Formula  Space group  Case  Method  Remark  E_form [eV]
CrLaF6  No. 225  Cr_La^0 defect, 32-atom cell, from the pure elements  r2SCAN+rVV10  -  8.06
Ti3Ge  No. 223  Ti_Ge^0 defect, 32-atom cell, Ge-rich  PET-OMAD-S (machine-learned potential)  -  2.80
PtZrHfTe6  No. 156  V_Te^0 defect (site 4 of 6), 36-atom cell, from the pure elements  HSE06+D3(BJ)  doubtful: it includes the strain energy of another functional's geometry  2.46
Y2La9Ca  No. 123  Ca_i^0 defect, 24-atom cell, from the pure elements  r2SCAN+SOC  doubtful: it includes the strain energy of another functional's geometry  0.80
SrLaAgS2Te  Cmcm  neutral S-on-Ag antisite, 36-atom cell, from the pure elements  DFT-HSE06  doubtful: it includes the strain energy of another functional's geometry  1.99
In2Ba3O5Se  No. 123  Cu_i^0 defect, 33-atom cell, from the pure elements  DFT-PBEsol  -  1.83
Ag4SrGe2  No. 10  Ag_i^0 defect, 28-atom cell, from the pure elements  DFT-HSE06  doubtful: it includes the strain energy of another functional's geometry  1.74
CrBaP2O7  No. 2  Ba_i^0 defect, 44-atom cell, from the pure elements  DFT-PBEsol  -  2.73
Al4ScY5  No. 123  Y_Al^0 defect (site 2 of 2), 40-atom cell, from the pure elements  DFT-PBEsol  -  1.33
Ga4PAs2Sb  P-42m  neutral As-on-Sb antisite, 32-atom cell, from the pure elements  MACE-MPA-0 (machine-learned potential)  -  -0.55
TlAlMo2O8  P-3m1  neutral Ar interstitial, 36-atom cell, from the pure elements  DFT-HSE06  doubtful: it includes the strain energy of another functional's geometry  1.24
SnMnS4  -  V_Sn^0 defect in a sheet, 36-atom cell, from the pure elements  DFT (LDA)  -  2.36
SrTiPt2Al  I-4m2  neutral Al vacancy, 25-atom cell, from the pure elements  r2SCAN+D3(BJ)  -  2.48
Al3CoIr2  No. 123  Co_Ir^0 defect, 24-atom cell, from the pure elements  PET-OMat-S (machine-learned potential)  -  0.80
Cu3NiSr2Si2  No. 156  Si_Cu^0 defect (site 1 of 3), 32-atom cell, from the pure elements  DFT-r2SCAN  -  0.35
calcite-type TiBO3  R-3c  neutral O vacancy, 40-atom cell, from the pure elements  DFT-PBEsol  -  6.31
BaCaZnTe3  Cmcm  neutral Te vacancy (6-fold site), 36-atom cell, from the pure elements  DFT-r2SCAN  -  3.32
Sn6GeO8  No. 186  V_O^0 defect (site 3 of 4), 30-atom cell, from the pure elements  MACE-MPA-0 (machine-learned potential)  -  3.89
AlGa3Mg2O8  No. 12  V_O^0 defect (next to 1 Al, 1 Ga and 2 Mg), 28-atom cell, from the pure elements  MACE-MPA-0+D3(BJ) (machine-learned potential)  -  5.76
Hg2Zn6S5Se3  R3m  neutral Se-on-S antisite (site 1 of 5), 48-atom cell, from the pure elements  PET-OMAD-S+D3(BJ) (machine-learned potential)  -  0.25
Zn2CdMgSe4  No. 156  Zn_i^0 defect, 32-atom cell, from the pure elements  DFT (LDA)  doubtful: it includes the strain energy of another functional's geometry  1.73
PtIrRuMo3  No. 38  V_Ru^0 defect (site 2 of 2), 36-atom cell, from the pure elements  MACE-MPA-0 (machine-learned potential)  -  2.47
Ga7BAs4Sb4  No. 1  As_Sb^0 defect (site 2 of 4), 32-atom cell, from the pure elements  SCAN+rVV10  doubtful: it includes the strain energy of another functional's geometry  -0.34
Ge15C  P1  neutral Ge vacancy (site 3 of 15), 32-atom cell, Ge-rich  SCAN  doubtful: it includes the strain energy of another functional's geometry  2.22
Ge2BiSb3Te8  Cm  neutral Te vacancy (site 4 of 8), 42-atom cell, from the pure elements  DFT-r2SCAN  doubtful: it includes the strain energy of another functional's geometry  1.55
VTi2O5  No. 15  Va_O^0 defect (next to 2 Ti and 1 V), 32-atom cell, from the pure elements  DFT-PBEsol  doubtful: it relaxed to a cell whose proportions differ from the given one's by over 8%  5.91
GaIr2  No. 10  V_Ir^0 defect (next to 2 Ga and 10 Ir), 24-atom cell, Ga-rich  rev-vdW-DF2  doubtful: it includes the strain energy of another functional's geometry  1.42
Sn2MoNb5  No. 115  V_Nb^0 defect (site 1 of 2), 32-atom cell, from the pure elements  DFT-r2SCAN  -  2.77
AgMgCl3  No. 148  V_Ag^0 defect, 40-atom cell, from the pure elements  DFT-PBEsol  -  0.64
K2PdF6  P-3m1  neutral F vacancy, 27-atom cell, from the pure elements  AM05  doubtful: it includes the strain energy of another functional's geometry  2.62
PtTaTe5  No. 11  V_Te^0 defect (2-fold site), 28-atom cell, from the pure elements  DFT (LDA)  doubtful: it includes the strain energy of another functional's geometry  2.10
SbTeBr  C2/m  neutral Br vacancy, 36-atom cell, from the pure elements  rVV10  -  2.27